{"formula": "extra Y atom in amorphous SiO₂ with one OH group per six Si", "case": "charge state +1, E_F at midgap, averaged over the lowest-energy site of each cell", "xc": "DD-PBE0 on r²SCAN geometries", "remark": "not checked against measurements; the glass is a bond-switching model", "solution energy with a gas-phase Y atom as reference [eV]": -8.03}
{"formula": "MgZn3Se4", "sg": "P-43m", "case": "Y on Mg's site, an ordered alloy", "xc": "HSE06 + a hydrogenic model with r²SCAN's band mass", "remark": "the host's gap may be too narrow; this method missed its lab check", "E(0/+) - E_VBM [eV]": 2.61, "E_CBM - E(0/+) [eV]": 0.03}
{"formula": "lone Bi adatom at a square-microfaceted A step on Pt(111)", "xc": "RPBE", "remark": "the same calculation in r2SCAN+rVV10 missed its lab check on metal adatoms", "atomic adsorption energy at the ascending step edge, relative to the free atom (negative if bound) [eV]": -4.325}
{"formula": "amorphous SiO₂ functionalized with Si-CH₃ at 4.1 groups per nm²", "case": "etch step (*O)2Si(CH3)2 + HF(g) + NH3(g) → (*O)SiF(CH3)2 + *OH + NH3(g) (HF breaking the Si-O back bond, with NH3 as the proton's relay), at the Si atom initially bonded to two O (1.64, 1.65 Å) and two C (1.84, 1.85 Å), 1.64 Å bond cleaved, 1.45 nm² surface cell", "xc": "transition-state theory on rev-vdW-DF2//r²SCAN+rVV10", "remark": "r2SCAN+rVV10 missed its lab check on barriers; may include the release of crowding strain; one patch of a glass that a learned potential made; one site of one small amorphous model", "log₁₀[k(25 °C)/s⁻¹] for reaction from the adsorbed complex": -3.8, "log₁₀[k(250 °C)/s⁻¹] for reaction from the adsorbed complex": 2.4, "log₁₀[k(600 °C)/s⁻¹] for reaction from the adsorbed complex": 5.7}
{"formula": "a-InGaZnO (In:Ga:Zn = 2:3:1)", "case": "O atom (bonded to 2 In, 1 Ga and 1 Zn; 3.13 Å from the defect) at an O vacancy (charge +2; the missing O was bonded to 1 In and 2 Ga; nearest metals Ga at 1.9 Å, In at 2.0 Å, Ga at 2.2 Å, In at 2.9 Å and Ga at 3.6 Å)", "xc": "DFT-r2SCAN", "remark": "not checked against measurements; a learned potential made the glass; includes a lasting rearrangement of the glass; without the cell's charged background, about 0.2 eV higher per unit of positive charge; with the core hole its sign may differ", "initial-state O 1s core-level binding energy shift relative to the O average in the defect-free film [eV]": 0.47, "initial-state ΔBE(O 1s) vs. the same atom without the defect [eV]": 0.42}
{"formula": "clean m-ZrO₂(1̄11)", "case": "O atom (bonded to 2 O, and to Zr of the surface) of intact adsorbed O3, surface concentration Γ = 0.75 nm⁻²", "xc": "PBEsol ΔSCF on r²SCAN+rVV10 geometries", "remark": "its lab check passed, but had no case like this; less sure, as electrons probably drifted into a level that the hole pulls down", "binding energy E_b of the oxygen 1s level with respect to the vacuum level of the surface without adsorbates (calibrated to one measured line) [eV]": 540.14, "E_B(O 1s) − E_B(substrate O 1s) [eV]": 4.80}
{"formula": "Lu-doped polar orthorhombic Hf₀.₅Zr₀.₅O₂ (Pca2₁) with Lu on 6.25% of cation sites and charge-compensating vacancies on 1.56% of O sites", "case": "(111) film, 0% biaxial strain, Hf₁₅Zr₁₅Lu₂O₆₃ SQS cell, homogeneous polarization switching via the tetragonal phase", "xc": "DFT-r2SCAN", "remark": "not checked against measurements; probably an upper bound", "polarization switching barrier [meV per formula unit]": 47.9}
{"formula": "bixbyite In₂O₃", "case": "In vacancy neighboring Ti substituting for In, -2 charge state, at the In site coordinated by 6 O (2.18 Å) and the one coordinated by 6 O (2.13–2.23 Å)", "xc": "DFT-r2SCAN", "remark": "such values missed their lab check", "initial-state chemical shift of the oxygen 1s binding energy for one atom 3.2 Å from the centre of the defect, referenced to the perfect lattice [eV]": -0.73, "initial-state chemical shift of the oxygen 1s binding energy for one atom 3.6 Å from the centre of the defect, referenced to the perfect lattice [eV]": -0.58, "initial-state O 1s core-level binding-energy shift relative to the perfect crystal, averaged over 2 atoms 3.9 Å from the defect center [eV]": -1.59}
{"formula": "Si(111), with one OH on each top Si atom", "case": "reaction O-H* + AlMe3 → O-AlMe2* + CH4 (first ligand exchange), periodic cell with a 1.15 nm² cross section", "xc": "HSE06-D3(BJ)//r²SCAN+rVV10", "remark": "its k-points omit Γ, so the gap may be too wide", "vacuum-aligned lowest empty level of the slab after reaction and purge of any gaseous product [eV]": -3.57}
{"formula": "GeSe with an amorphous structure", "case": "reaction Ge-Ge + HF → Ge-F + H-Ge of one molecule with one Ge-Ge bond, one typical site, d(Ge–Ge) = 2.53 Å, attacked Ge bound to 2 Se + 2 Ge, leaving Ge to 2 Se + 2 Ge, ∠(attacked–leaving–neighbor) = 95°, 108°, 139°", "xc": "r²SCAN+rVV10", "remark": "this method missed its lab check on reaction energies; a learned potential made the glass; other bonds change too", "Δ_rG at 25 °C and gas partial pressures of 1 bar each [eV]": 0.64, "Δ_rG at 400 °C and gas partial pressures of 1 bar each [eV]": 1.15, "Δ_rG at 900 °C and gas partial pressures of 1 bar each [eV]": 1.80}
{"formula": "amorphous In-Ga-Zn oxide (In:Ga:Zn = 10:1:1)", "case": "In atom (bonded to 5 O at 2.00 to 2.31 Å), defect-free, quenched sample 7", "xc": "LAK on r²SCAN geometries", "remark": "such values missed their lab check, which had only other elements; a learned potential made the glass", "¹¹⁵In quadrupolar coupling constant C_Q [MHz]": -349}
{"formula": "t-phase Hf₀.₅Zr₀.₅O₂ (P42/nmc) with 6.25% Ba (cation-site basis) and 3.12% compensating O vacancies (O-site basis)", "case": "on a (001) polar-phase template at 0% epitaxial strain, in its own energetically favored orientation, one Hf₁₅Zr₁₅Ba₂O₆₂ quasirandom configuration", "xc": "DFT-r2SCAN", "remark": "not checked against measurements; the tetragonal cell is distorted, and is tetragonal only on average", "mean electronic dielectric constant": 4.79}
{"formula": "Si₂V", "sg": "P6₂22", "case": "O bound to the Si vacancy", "xc": "DFT-r2SCAN", "remark": "not checked against measurements", "log₁₀(N_vac/N_host) for a trapped O fraction of 0.5 at T = 100 °C": -27.4, "log₁₀(N_vac/N_host) for a trapped O fraction of 0.5 at T = 400 °C": -15.3, "log₁₀(N_vac/N_host) for a trapped O fraction of 0.5 at T = 800 °C": -9.6}
{"formula": "amorphous gallium zinc oxide with an atomic Ga:Zn ratio of 2:1", "case": "Ga atom (bonded to 4 O; 3.51 Å from the defect) at an O vacancy (charge +2; the missing O was bonded to 2 Ga and 1 Zn; nearest metals Ga at 1.8 Å, Zn at 2.3 Å, Ga at 2.4 Å, Ga at 3.1 Å and Ga at 3.1 Å)", "xc": "DFT-r2SCAN", "remark": "such values missed their lab check; a learned potential made the glass", "⁷¹Ga quadrupolar coupling constant C_Q [MHz]": 26.8, "electric field gradient asymmetry parameter": 0.66}
{"formula": "otherwise hydrogen-terminated Ge(001) 2x1 surface", "case": "reaction Sb(CH3)3(g) → Sb(CH3)2* + CH3* (dissociative adsorption) at the two atoms of one dimer (bare Ge and bare Ge), 2.56 nm² slab cell", "xc": "r²SCAN+rVV10", "remark": "this method missed its lab check on barriers; one fragment hasn't reached its own site", "ΔE‡ (from the adsorbed state) [eV]": 1.60, "E_TS − E(separated reactants) [eV]": 0.17}
{"formula": "oxygen interstitial (O_i) in amorphous InGaZnO₄", "case": "at a site where it rests at charge 0 as a peroxide ion, with O bonded to Ga at 2.05 Å, and O bonded to In at 2.15 Å, In at 2.21 Å, In at 2.65 Å", "xc": "DD-PBE0", "remark": "a learned potential made the glass; not checked against measurements, and a related check on crystals missed; a single hole may be bound too weakly; one site in one model; includes a lasting rearrangement of the glass", "effective U parameter (correlation energy) [eV]": -0.72}